DFT results

am-InGaZnO₄, Zn atom (bonded to 4 O; 3.63 Å from the defect) at an O vacancy holding one H (charge -1; as H on metal; the missing O was bonded to 1 In, 1 Ga and 1 Zn; nearest metals Ga at 1.4 Å, In at 1.7 Å, Zn at 2.2 Å, Zn at 3.3 Å and In at 3.5 Å) by LAK on r²SCAN geometries (remark: such values missed their lab check; a learned potential made the glass; metals trap two of the electrons, and in HSE06 such forms are almost never as stable as charge +1) => C_Q(⁶⁷Zn) -22.5 MHz
reaction MoF* + H* → Mo* + HF* on Si-terminated hexagonal MoSi2(10-11) by optB88-vdW//rev-vdW-DF2 (remark: this method puts whole depositions too far uphill) => reaction energy for separately adsorbed reactants and products 2.05 eV